DFT results

With r2SCAN+rVV10, we obtain for BaFeO6ScSr (F-43m, No. 216) (remark: not the ground state) a conduction-band effective mass of 0.91 mₑ.